{"compound": "ZnCdTe₂", "space_group": "P4̄m2", "method": "Hartree-Fock", "remark": "doubtful: it includes the strain energy of another functional's geometry", "energy of mixing from CdTe and ZnTe in the F-43m structure [meV/atom]": 10.26}